Simulation summary

GAM predicts that UReO6 in P4/mmm has an average volume per atom of 16 Å^3/atom.

r²SCAN+rVV10 predicts that Mg4Pd5Au (110) in P4/mmm (film thickness 9.1 Å) has a work function Φ of 4.3 eV.

r²SCAN+SOC gives an Ag atom occupying a Rh lattice site in BaRhIrSn2 in P4/nmm (25% Ag substitution) a D(E) averaged from about 0.4 eV below to about 0.4 eV above E_F of 0.646 states/eV per atom.

DFT (r2SCAN) predicts that a Pd atom occupying a Rh lattice site in MgZrRh in Pnma (1/8 substitution) has a D(E) averaged from about 0.4 eV below to about 0.4 eV above E_F of 0.583 states/eV per atom.

HISS predicts that a neutral vacancy on the Zn sublattice in SrAg2Zn in R3m (32 atoms per supercell) has a D(E) averaged from about 0.4 eV below to about 0.4 eV above E_F of 0.383 states/eV per atom.

DFT (PBEsol) predicts that Hf2CoAu (010) in P2_1/m (film thickness 6.2 Å) has a work function Φ of 4.1 eV.

PBEsol+SOC gives a neutral H interstitial defect in Mg5NiO6 in C2/m (36 atoms per supercell) a net spin magnetisation per cell of 4.994 Bohr magnetons, a maximum atom-resolved spin moment of 1.518 Bohr magnetons and a magnitude of the largest atomic orbital magnetic moment of 0.132 Bohr magnetons.

SevenNet-0 (machine-learned potential) predicts that Au5CuSn6 in P-31m has an average volume per atom of 23 Å^3/atom.

DFT (r2SCAN) predicts that an In atom occupying a Co lattice site in Cu2CoSiO5 in C2/m (1/4 substitution) has a lattice parameter a of 9.461 Å, a b of 6.319 Å, a unit-cell parameter c of 7.982 Å, an average bond length at the dopant site (6 nearest neighbors) of 2.174 Å and a change in cell volume per atom of 2.515 %.

r²SCAN+SOC predicts that Ta2NbRu2Cu (110) in P4mm (film thickness 8.5 Å) has a calculated band gap E_g of 0.0 eV.

DFT (r2SCAN) predicts that V3Ru2Fe2 (0001) in R-3m (film thickness 17.7 Å) (remark: doubtful) has a magnetization M of 0.5 μB/atom.

DFT (PBEsol) gives a Mn atom occupying an Ir lattice site in CeIrIn5 in P4/mmm (1/4 substitution) (remark: doubtful) a net spin magnetisation per cell of 5.457 Bohr magnetons.

optB86b-vdW gives a Cl atom occupying a Te lattice site (site 5 of 7) in ordered CdSe0.125Te0.875 in R3m (14.3% Cl substitution) (remark: doubtful) a net spin magnetisation per cell of 0.074 Bohr magnetons and a maximum atom-resolved spin moment of 0.017 Bohr magnetons.

hybrid DFT (HSE06) gives V3Mn in Pm-3n a D(E) averaged from about 0.4 eV below to about 0.4 eV above E_F of 0.824 states/eV per atom.

DFT (PBEsol) gives Cd3Zn2Se2Te3 in R3m a heat of formation of -0.5 eV atom⁻¹.

r²SCAN+rVV10 predicts that a two-dimensional crystal of VOBr2 in Immm (thickness 1 layer) has a magnetization M of 0.2 μB/atom.

DFT (r2SCAN) gives an Y atom occupying a Ba lattice site in Ba2Au3SnSb4 in C222 (1/6 substitution) a D(E) averaged from about 0.4 eV below to about 0.4 eV above E_F of 0.295 states/eV per atom.

DFT (r2SCAN) predicts that ScNi6Si6 in P-31m has a D(E) averaged from about 0.4 eV below to about 0.4 eV above E_F of 0.497 states/eV per atom.

DFT (r2SCAN) gives a Ti atom occupying an In lattice site in Ag2InBSe4 in I-4 (1/4 substitution) a net spin magnetisation per cell of 1 Bohr magnetons and a maximum atom-resolved spin moment of 0.866 Bohr magnetons.

hybrid DFT (HSE06) predicts that NaIrS2 (11-20) in P-3m1 (film thickness 7.3 Å) has a CBM depth below vacuum of 3.8 eV.

r²SCAN+rVV10 gives Mn2Ga2Se5 in P-3m1 (remark: not the ground state) a D(E) averaged from about 0.2 eV below to about 0.2 eV above E_F of 0.061 states/eV per atom and a maximum atom-resolved spin moment of 4.523 Bohr magnetons.

HISS predicts that IrCo (10-10) in P-3m1 (film thickness 6.9 Å) (remark: doubtful) has a work function Φ of 5.0 eV.

MS-PBEl predicts that ZrAg2In in P4mm has a calculated band gap E_g of 0.0 eV.

DFT (PBEsol) predicts that SrCa2Te3 (010) in Immm (film thickness 6.4 Å) has a γ_surf of 0.3 J m-2.